Computed values

Task: estimate the SCAN+rVV10 result for the (11-20) surface plane of lanthanum bismuth sulfide (La3Bi2S) (P-3m1) (8.9 Å film) (remark: doubtful: it includes the strain energy of another functional's geometry).
Answer: surface energy 1.01 J/m^2

Q: What does PBEsol give for neutral Cu at an interstitial site (Cu(i)) in sodium lithium iridium chloride (Na2LiIrCl6) (R3) (40-atom cell)?
A: The net spin magnetization integrated over the cell is 1 μB and the largest atomic spin magnetic moment is 0.148 μB.

Q: What does r2SCAN+SOC give for a N substitutional on O (N(O)) (next to 1 As and 3 H) in NaH4AsO5 (P2_1/m) (10% N)?
A: The net spin magnetization integrated over the cell is 1 μB, the largest atomic spin magnetic moment is 0.576 μB and the largest magnitude of the atomic orbital moment μL is 0.001 μB.

Q: What does HSE06 give for Y2Sc2GaN5 (R-3m)?
A: The calculated widest gap in the density of states around EF is 1.312 eV and the calculated energy gap between occupied and unoccupied states is 1.312 eV.

Task: estimate the BLYP result for the (100) surface plane of SrCaMgAsSb (Cmc2_1) (9.0 Å film).
Answer: valence band maximum below the vacuum level 3.03 eV

Task: estimate the r2SCAN result for the (11-20) surface plane of Hf2Ta2CN3 (P-3m1) (7.7 Å film).
Answer: density of states N(E) averaged over approximately EF ± 0.2 eV 0.443 states/eV per atom

Task: estimate the HISS result for the (101) surface plane of lanthanum silver fluoride (LaAgF4) (P4/mmm) (13.2 Å film).
Answer: valence band maximum below the vacuum level 8.24 eV

Q: What does DSH give for barium indium tin hydride (BaInSnH) (P3m1)?
A: The calculated widest gap in the density of states around EF is 0.819 eV and the calculated energy gap between occupied and unoccupied states is 0.819 eV.

Task: estimate the r2SCAN+rVV10 result for a Na substitutional on Al (Na(Al)) in 3C-AlN (1 in 27).
Answer: net spin magnetization integrated over the cell 2 μB and largest atomic spin magnetic moment 0.331 μB

Task: estimate the HSE06 result for the (11-20) surface plane of Sc2CS (P6_3/mmc) (3.4 Å film).
Answer: valence band maximum below the vacuum level 4.63 eV

Q: What does PBEsol give for a neutral Cd-on-Ni antisite in NiCdF6 (R-3) (32-atom cell)?
A: The net spin magnetization integrated over the cell is 2.001 μB and the largest atomic spin magnetic moment is 0.277 μB.

Task: estimate the BLYP result for the (0001) surface of 9R Li (R-3m) (5.0 Å film) (remark: doubtful: it includes the strain energy of another functional's geometry).
Answer: surface energy 0.34 J/m^2

Q: What does r2SCAN+rVV10 give for a neutral Se vacancy defect (v(Se)) in W2SeTe3 (P-6m2) (48-atom cell)?
A: The avg. 1NN radial relaxation around the defect (+ outward, − inward) is -0.040 Å and the greatest distance moved by any host atom is 0.041 Å.

Task: estimate the HSE06 result for a Ba substitutional on Ca (Ba(Ca)) in strontium calcium oxide (SrCaO4) (C2) (1 in 9).
Answer: calculated widest gap in the density of states around EF 5.213 eV and calculated energy gap between occupied and unoccupied states 5.213 eV

Q: What does mTASK give for the (100) surface plane of Ag7Cu2 intermetallic (P-1) (9.3 Å film)?
A: The calculated Eg is 0.00 eV.

Q: What does HSE06 give for the (100) surface plane of FePt4Ni3 intermetallic (I4/mmm) (5.7 Å film)?
A: The density of states N(E) averaged over approximately EF ± 0.2 eV is 0.406 states/eV per atom, the degree of spin polarisation around EF is -44.25 % and the largest atomic spin magnetic moment is 3.719 μB.

Q: What does HISS give for the (010) surface plane of HfNb3C2N2 (Cm) (4.6 Å film)?
A: The workfunction is 3.98 eV.

Task: estimate the SevenNet-l3i5+D3(BJ) (machine-learned potential) result for the (001) surface plane of MgSi2O5 (Cmcm) (19.2 Å film).
Answer: surface energy 1.07 J/m^2

Q: What does PET-OMAD-S (machine-learned potential) give for the (100) surface plane of CaPd4In2 intermetallic (P4_2/mnm) (3.9 Å film)?
A: The surface energy is 1.27 J/m^2.

Task: estimate the OFR2 result for the (100) surface plane of SrAu2Zn2 intermetallic (I4/mmm) (8.4 Å film).
Answer: calculated Eg 0.00 eV

Task: estimate the PBEsol result for the (311) surface plane of CaTl3 intermetallic (Pm-3m) (4.3 Å film).
Answer: workfunction 3.65 eV

Q: What does PBEsol give for the (100) surface plane of Ga5PSb4 (Imm2) (6.3 Å film)?
A: The surface energy is 0.61 J/m^2.

Task: estimate the rev-vdW-DF2 result for CdI2-type TiTe2.
Answer: density of states N(E) averaged over approximately EF ± 0.4 eV 0.552 states/eV per atom

Task: estimate the SevenNet-0 (machine-learned potential) result for the (10-10) surface of Y3NiZn2Al3 (P-62m) (12.0 Å film).
Answer: surface energy 1.02 J/m^2